| Formula | Space group | Theory | Result |
|---|---|---|---|
| Sc<sub>2</sub>RuAu | P4/mmm | r2SCAN | unscreened plasma frequency 5.54 eV; RMS Fermi velocity 6.35 ×10⁵ m/s; ρ<sub>0λ</sub> product 11.3 ×10⁻¹⁶ Ω m²; minimum unscreened plasma frequency 4.65 eV; largest intraband plasma frequency 6.98 eV; electrical resistivity times electron mean free path (ρ·λ) for transport along the best axis 7.62 ×10⁻¹⁶ Ω m² |
| Y<sub>3</sub>CBi | Pm-3m | r2SCAN | unscreened plasma frequency 4.52 eV; RMS Fermi velocity 5.62 ×10⁵ m/s; ρ<sub>0λ</sub> product 13.8 ×10⁻¹⁶ Ω m² |
| Ir3In2Sn2 | C2/m | r2SCAN | unscreened plasma frequency 4.03 eV; RMS Fermi velocity 4.50 ×10⁵ m/s; ρ<sub>0λ</sub> product 15.1 ×10⁻¹⁶ Ω m²; minimum unscreened plasma frequency 2.61 eV; largest intraband plasma frequency 5.03 eV; electrical resistivity times electron mean free path (ρ·λ) for transport along the best axis 9.54 ×10⁻¹⁶ Ω m² |
| Y<sub>2</sub>Ni<sub>4</sub>Ge<sub>3</sub>Si | P-4m2 | r2SCAN | unscreened plasma frequency 4.76 eV; RMS Fermi velocity 5.07 ×10⁵ m/s; ρ<sub>0λ</sub> product 11.5 ×10⁻¹⁶ Ω m²; minimum unscreened plasma frequency 3.83 eV; largest intraband plasma frequency 5.16 eV; electrical resistivity times electron mean free path (ρ·λ) for transport along the best axis 9.69 ×10⁻¹⁶ Ω m² |